{"compound": "Hf3Fe4Sn", "space_group": "R-3m", "method": "MACE-MPA-0 (machine-learned potential)", "bulk modulus K [GPa]": 143}
{"compound": "Hf3Ti3CoSeS", "space_group": "P-6", "method": "HSE06", "bulk modulus K [GPa]": 153}
{"compound": "Sc4RhPd2Ga", "space_group": "R-3m", "method": "MACE-MPA-0 (machine-learned potential)", "bulk modulus K [GPa]": 96}
{"compound": "Ti6In2O", "space_group": "Fm-3m", "method": "r2SCAN", "bulk modulus K [GPa]": 136}